First-principles data

We ran r²SCAN+rVV10 on CsV₂F₇ (No. 63) and found that its magnetic moment per atom is 0.0 μ_B/atom.

We ran DFT (r2SCAN) on V2OTe2 (I4/mmm) and found that its magnetic moment per atom is 0.0 μ_B/atom.

When Ba₆Sr₄O (No. 81) is calculated with DFT (r2SCAN), the magnetic moment per atom is 0.0 μ_B/atom.

When Fr₂Rb₂OBr₂ (No. 55) is calculated with r²SCAN+rVV10, the magnetic moment per atom is 0.0 μ_B/atom.

We ran DFT (r2SCAN) on GdCu2I5 (C2) and found that its magnetic moment per atom is 0.9 μ_B/atom.

When Y2CrH6 (Fm-3m) is calculated with DFT (PBE), the magnetic moment per atom is 0.0 μ_B/atom.

When LiMoS₂ (No. 2) is calculated with DFT (r2SCAN), the magnetic moment per atom is 0.0 μ_B/atom.

We ran DFT (PBE) on Gd₆Mg₂Zn (No. 139) and found that its magnetic moment per atom is 5.1 μ_B/atom.